First-principles data

We ran DFT (PBEsol) on an ultrathin sheet of ScSbSeTe2 and found that its lattice constant a is 4.060 Å, its average nearest-neighbour interatomic distance is 2.866 Å, its distance between the outermost atomic planes is 6.826 Å, its shortest bond length from Se to its first coordination sphere is 2.847 Å and its longest Se bond length in the first coordination shell is 3.017 Å.
We ran DFT (PBE) on ordered Si0.5Ge0.5 (space group Imm2) and found that its lattice constant a is 3.963 Å, its cell parameter along the b axis is 3.965 Å, its cell length c is 27.95 Å, its calculated density is 3.808 g/cc, its average nearest-neighbour interatomic distance is 2.414 Å and its minimum distance from Si to any other atom is 2.386 Å.
We ran DFT (PBE) on Ga2AlBAs4 (space group Pm) (at 1.5 GPa) and found that its lattice constant a is 5.534 Å, its cell parameter along the b axis is 3.852 Å, its cell length c is 7.763 Å, its calculated density is 4.786 g/cc, its average nearest-neighbour interatomic distance is 2.285 Å and its shortest bond length from B to its first coordination sphere is 2.102 Å.
We ran DFT (PBEsol) on CdZn2P2 (space group P-42m) (at 10 GPa) and found that its lattice constant a is 5.545 Å, its cell length c is 5.693 Å, its calculated density is 5.789 g/cc, its average nearest-neighbour interatomic distance is 2.391 Å, its shortest bond length from Cd to its first coordination sphere is 2.524 Å and its longest Cd bond length in the first coordination shell is 2.846 Å.